DFT-PBEsol predicts that the band of the Si-O stretch of OH bonded to Si (mixed with the motion of the slab's own bonds; bend of OH bonded to Si; the higher in wavenumber of 2 such; 4 modes per cell) at the reacting site after the step Zn-O-H* + HfCl4 → Zn-O-HfCl3* + HCl (earlier: ZnMe2 binds at O-H and loses Me as CH4, then H2O replaces the grafted group's Me with OH, releasing CH4) on OH-terminated α-cristobalite SiO$_2$(101) with 4.9 single Si-OH groups per nm² (simulation cell of 1.6 nm²) (remark: such values missed their lab check in r2SCAN+rVV10; the product may have lower forms) has a harmonic wavenumber (intensity-weighted mean) of 934 cm-1.